Simulation summary

Formula  System  Functional  Remark  Result
amorphous SiO₂ with 4.1×10¹⁴ OH/cm²  reaction O-H* + MoO2Br2 → O-MoO2Br* + HBr, in-plane cell area 1.45 nm², pressure of the gas 10 Pa  transition-state theory on HSE06-D3(BJ)//r2SCAN+rVV10  not checked against measurements; one patch of a glass that a learned potential made; the slab has a lower form  Arrhenius activation energy of desorption of the gaseous product (250 °C) 0.32 eV; log10 of the rate constant of desorption of the gaseous product in s⁻¹ (250 °C) 11.8
amorphous WO3 with 4.1 OH per nm² (a model of tungsten's native oxide)  reaction O-H* + SiMe2(NMe2)2 → O-SiMe2(NMe2)* + HNMe2 (with further changes of bonds; SiMe2(NMe2)2 = bis(dimethylamino)dimethylsilane), 1.46 nm² cell, gas at 10 Pa  transition-state theory on HSE06-D3(BJ)//r2SCAN+rVV10  not checked against measurements; one patch of a glass that a learned potential made; other bonds change too  Arrhenius activation energy of desorption of the gaseous product (250 °C) 0.42 eV; log10 of the rate constant of desorption of the gaseous product in s⁻¹ (250 °C) 12.1
O-terminated TiN(111) with 1 ML O on the sites of the next N layer and H on 1/3 of the O atoms  reaction O-H* + MoOCl4 → O-MoOCl3* + HCl, in-plane cell area 0.93 nm², pressure of the gas 10 Pa  transition-state theory on rev-vdW-DF2//r2SCAN+rVV10  not checked against measurements; with estimated vibrations  Arrhenius activation energy of desorption of the gaseous product (250 °C) 0.41 eV; log10 of the rate constant of desorption of the gaseous product in s⁻¹ (250 °C) 11.0
wurtzite CoO(0001) with 5.7 bridging OH per nm² (a model of cobalt's native oxide)  reaction Ru(tmm)(CO)3 → C7H5O3Ru* + H* (by C-H scission, and then H2O leaves to the gas; Ru(tmm)(CO)3 = tricarbonyl(trimethylenemethane)ruthenium) at a full inhibitor layer of acetylacetone (enol) (bound by Hacac + OH* → C5H7O2* + H2O; 2.8 per nm²), less one molecule per cell,, 1.40 nm² cell, gas at 10 Pa  transition-state theory on HSE06-D3(BJ)//r2SCAN+rVV10  not checked against measurements; other bonds change too; with estimated vibrations  Arrhenius activation energy of desorption of the gaseous product (250 °C) 0.79 eV; log10 of the rate constant of desorption of the gaseous product in s⁻¹ (250 °C) 9.2
amorphous TiO₂ with 4.1×10¹⁴ OH/cm²  reaction C5H7O2* + H* → Hacac at a full inhibitor layer of acetylacetone (enol) (bound by Hacac + OH* → C5H7O2* + H2O; 2.0 per nm²), surface cell area 1.46 nm²  transition-state theory on rev-vdW-DF2//r2SCAN+rVV10  r2SCAN+rVV10 missed its lab check on layers' densities and losses; one patch of a glass that a learned potential made  Arrhenius activation energy of desorption of the gaseous product (250 °C) 1.14 eV; log10 of the rate constant of desorption of the gaseous product in s⁻¹ (250 °C) 7.1
OH-covered Cu₂O(100) (5.6 bridging OH per nm²), a model for native Cu oxide  reaction C2H3O2* + H2O → AcOH + OH* at a full inhibitor layer of acetic acid (bound by AcOH + OH* → C2H3O2* + H2O; 5.6 per nm²), in-plane cell area 1.43 nm², pressure of the gas 10 Pa  transition-state theory on r2SCAN+rVV10  this method missed its lab check on layers' densities and losses; the reference surface relaxed to a lower form  Arrhenius activation energy of desorption of the gaseous product (250 °C) 0.79 eV; log10 of the prefactor of desorption of the gaseous product in s⁻¹ (250 °C) 17.8; log10 of the rate constant of desorption of the gaseous product in s⁻¹ (250 °C) 10.1
β-Si3N4(0001) with 6.0 OH and 6.0 NH per nm²  reaction Mo(cht)(CO)3 → Mo(cht)(CO)2* + CO (Mo(cht)(CO)3 = tricarbonyl(cycloheptatriene)molybdenum), 1.50 nm² cell, gas at 10 Pa  transition-state theory on r2SCAN+rVV10  not checked against measurements; the slab has a lower form  Arrhenius activation energy of desorption of the gaseous product (250 °C) 0.09 eV; log10 of the prefactor of desorption of the gaseous product in s⁻¹ (250 °C) 13.6; log10 of the rate constant of desorption of the gaseous product in s⁻¹ (250 °C) 12.7
amorphous InGaZnO₄ with 6.9×10¹⁴ OH/cm²  reaction C3H9OSi* + H* → C3H10OSi at a full inhibitor layer of (dimethylamino)trimethylsilane (bound by SiMe3(NMe2) + H* → SiC3H9* + C2H7N; 3.4 per nm²), surface cell area 1.16 nm²  transition-state theory on r2SCAN+rVV10  this method missed its lab check on layers' densities and losses; one patch of a glass that a learned potential made; the slab has a lower form  Arrhenius activation energy of desorption of the gaseous product (250 °C) 1.38 eV; log10 of the prefactor of desorption of the gaseous product in s⁻¹ (250 °C) 18.0; log10 of the rate constant of desorption of the gaseous product in s⁻¹ (250 °C) 4.7
bare Cu(111)  reaction [C6H6N]* + SiH2I2 → I* + [C6H6N]SiH2I at a full inhibitor layer of aniline (bound by aniline → C6H6N* + ½ H2; 5.4 per nm²), less one molecule per cell,, 1.48 nm² cell, gas at 10 Pa  transition-state theory on optB88-vdW//r2SCAN+rVV10  not checked against measurements; with estimated vibrations  Arrhenius activation energy of desorption of the gaseous product (400 °C) 0.67 eV; log10 of the rate constant of desorption of the gaseous product in s⁻¹ (400 °C) 11.5
clean amorphous HfO₂  reaction [C6H5N]H* + MoCl5 → [C6H5N]MoCl4* + HCl at a full inhibitor layer of aniline (bound by aniline → C6H6N* + H*; 1.7 per nm²), less one molecule per cell,, in-plane cell area 1.19 nm², pressure of the gas 10 Pa  transition-state theory on optB88-vdW//r2SCAN+rVV10  not checked against measurements; an upper limit; one patch of a glass that a learned potential made; other bonds change too; the reference layer relaxed to a lower form; with estimated vibrations  Arrhenius activation energy of desorption of the gaseous product (400 °C) 0.88 eV; log10 of the rate constant of desorption of the gaseous product in s⁻¹ (400 °C) 7.9
Si(100)-(2×1), with one H on each dimer atom  reaction Si-H* + MoO2Cl2 → Si-Cl* + MoHO2Cl at a full inhibitor layer of butylphosphonic acid (bound by BuPO3H2 + H* → PC4H10O3* + H2; 5.1 per nm²), less one molecule per cell,, 1.18 nm² cell, gas at 10 Pa  transition-state theory on HSE06-D3(BJ)//r2SCAN+rVV10  not checked against measurements; with estimated vibrations  Arrhenius activation energy of desorption of the gaseous product (400 °C) 1.25 eV; log10 of the rate constant of desorption of the gaseous product in s⁻¹ (400 °C) 7.4
bare W(110)  reaction [C2H5O]* + MoCl5 → Cl* + [C2H5O]MoCl4 at a full inhibitor layer of ethanol (bound by EtOH → C2H5O* + ½ H2; 6.7 per nm²), 1.48 nm² cell, gas at 10 Pa  transition-state theory on r2SCAN+rVV10  not checked against measurements; each molecule is taken to wait as the bound ion; other bonds change too; the separated products may be too high; with estimated vibrations  Arrhenius activation energy of desorption of the gaseous product (400 °C) 1.49 eV; log10 of the prefactor of desorption of the gaseous product in s⁻¹ (400 °C) 20.2; log10 of the rate constant of desorption of the gaseous product in s⁻¹ (400 °C) 9.0
amorphous Al₂O₃ with 7.2×10¹⁴ OH/cm²  reaction O-H* + WOCl4 → O-WOCl3* + HCl, in-plane cell area 1.11 nm², pressure of the gas 10 Pa  transition-state theory on HSE06-D3(BJ)//r2SCAN+rVV10  not checked against measurements; one patch of a glass that a learned potential made; other bonds change too; the slab has a lower form  Arrhenius activation energy of desorption of the gaseous product (250 °C) 0.43 eV; log10 of the rate constant of desorption of the gaseous product in s⁻¹ (250 °C) 10.1
4H-SiC(0001) with each outermost Si atom capped by a single OH  reaction O-H* + HfCl4 → O-HfCl3* + HCl, in-plane cell area 0.98 nm², pressure of the gas 10 Pa  transition-state theory on optB88-vdW//r2SCAN+rVV10  not checked against measurements; on the hexagonally stacked one of this polytype's two terraces; with estimated vibrations  Arrhenius activation energy of desorption of the gaseous product (250 °C) 0.34 eV; log10 of the rate constant of desorption of the gaseous product in s⁻¹ (250 °C) 11.4
amorphous Ta₂O₅ with 4.7×10¹⁴ OH/cm²  reaction O-H* + Mo(NtBu)2(NMe2)2 → O-Mo(NtBu)2(NMe2)* + HNMe2 (Mo(NtBu)2(NMe2)2 = bis(tert-butylimido)bis(dimethylamido)molybdenum), in-plane cell area 1.27 nm², pressure of the gas 10 Pa  transition-state theory on ωB97M-V//r2SCAN+rVV10  not checked against measurements; a lower, reacted state exists; an upper limit; one patch of a glass that a learned potential made; the slab has a lower form  Arrhenius activation energy of desorption of the gaseous product (250 °C) 0.85 eV; log10 of the rate constant of desorption of the gaseous product in s⁻¹ (250 °C) 10.2
AlN(0001) with θ(NH₂) = 0.75 and θ(NH₃) = 0.25 per top-layer Al atom  reaction N-H* + Hf(MeCp)2Me2 → N-Hf(MeCp)2Me* + CH4 (with that N pulled off the surface in the product's settled form, so that the unit has no bond to the surface; Hf(MeCp)2Me2 = dimethylbis(methylcyclopentadienyl)hafnium), in-plane cell area 1.00 nm², pressure of the gas 10 Pa  transition-state theory on HSE06-D3(BJ)//r2SCAN+rVV10  not checked against measurements; a product has no bond to the surface, and might desorb; the polar slab has an unscreened field  Arrhenius activation energy of desorption of the gaseous product (250 °C) 0.13 eV; log10 of the rate constant of desorption of the gaseous product in s⁻¹ (250 °C) 11.8